Simulation summary

Crystal  Space group  System  Method  Remark  Energy change of the overall reaction per etched atom [eV]
SnO2(110) (rutile, fluorinated, F coverage 9.3 nm⁻²)  -  reaction Sn* + 4 F* + SiI4(g) → Sn vacancy + SnF3I(g) + SiFI3(g) at a top Sn atom (originally bonded to 5 O and 1 F), 1.29 nm² surface cell  ωB97M-V//r2SCAN+rVV10  r2SCAN+rVV10 missed its lab check on which materials etch; sensitive to the slab's thickness  4.65
fluorinated monoclinic HfO2(-111), with 18.3 F per nm²  -  reaction Hf* + 4 F* + 4 Si(CH3)3(OCH3)(g) → Hf vacancy + Hf(OCH3)4(g) + 4 SiF(CH3)3(g) at a top Hf atom (originally bonded to 6 F; already out on the surface, 6.3 Å from its lattice site), in a rebuilt form of the surface, 1.31 nm² cell  HSE06-D3(BJ)//r2SCAN+rVV10  r2SCAN+rVV10 missed its lab check on which materials etch; the surface has many rebuilt forms, and lower ones may exist; the surface is metastable, as it has a lower form  2.13
GaF3(s)  R-3c  etch reaction GaF3(s) + 2 Hacnac(g) → GaF(acnac)2(g) + 2 HF(g) (acnac = 4-iminopent-2-en-2-olate)  ωB97M-V//r2SCAN+rVV10  only r2SCAN+rVV10 has a lab check's verdict  1.53
β-ZrF4(100) with one ZrF4 adunit  -  reaction Zr* + 4 F* + CO(g) → ZrF4(CO)(g) at the added Zr atom (originally bonded to 6 F), 1.54 nm² surface cell  r2SCAN+rVV10  not checked against measurements  1.69
LaF3(s)  P-3c1  etch reaction LaF3(s) + 2 Htfac(g) → LaF(tfac)2(g) + 2 HF(g) (tfac = trifluoroacetylacetonate)  HSE06-D3(BJ)//r2SCAN+rVV10  only r2SCAN+rVV10 has a lab check's verdict  3.56
(111)-oriented bixbyite Y2O3 with a clean surface  -  reaction Y* + 3 HCl(g) + CH3CN(g) → Y vacancy holding 3 H + YCl3(CH3CN)(g) at a top Y atom (originally bonded to 5 O), 1.94 nm² surface cell  RPBE//r2SCAN+rVV10  not checked against measurements  -1.78
six-coordinate site of α-AlF3(01-12)  -  reaction Al* + 3 F* + DME(g) → Al vacancy + AlF3(DME)(g) (DME = 1,2-dimethoxyethane) at a top Al atom (originally bonded to 6 F), 1.92 nm² surface cell  r2SCAN+rVV10  not checked against measurements  3.99
CuCl(s)  F-43m  etch reaction CuCl(s) + Htfac(g) → Cu(tfac)(g) + HCl(g) (tfac = trifluoroacetylacetonate)  HSE06-D3(BJ)//r2SCAN+rVV10  only r2SCAN+rVV10 has a lab check's verdict  2.80
BaF2(s)  Fm-3m  etch reaction BaF2(s) + PMe3(g) → BaF2(PMe3)(g)  r2SCAN+rVV10  -  3.40
YF3(s)  Pnma  etch reaction YF3(s) + 3 HBr(g) → YBr3(g) + 3 HF(g)  RPBE//r2SCAN+rVV10  only r2SCAN+rVV10 has a lab check's verdict  2.79
LaCl3(s)  P63/m  etch reaction LaCl3(s) + HBr(g) → LaCl2Br(g) + HCl(g)  rev-vdW-DF2//r2SCAN+rVV10  only r2SCAN+rVV10 has a lab check's verdict  3.15
HfF4(-111) facet  -  reaction Hf* + 4 F* + C2H6(g) → Hf vacancy + HfF3(C2H5)(g) + HF(g) at a top Hf atom (originally bonded to 6 F), 1.78 nm² surface cell  r2SCAN+rVV10  this method missed its lab check on which materials etch  5.31